At the DFT (r2SCAN) level, monoclinic Ga2Si2O7 (space group P21/c) shows an elastic shear modulus of 71 GPa and a modulus of elasticity of 181 GPa.